DFT results

LDA run on AgMgZnGaS4 (space group I-4) finished: formation energy = -0.90 eV/atom
HSE06 run on monoclinic Ag2LaTe4Y (space group P21) finished: calculated band gap = 1.43 eV